Calculated properties

Q: What does HSE06@PBE give for an atomically thin sheet of ZrSSe (+1.5% in-plane biaxial strain)?
A: The calculated smallest direct gap is 2.432 eV.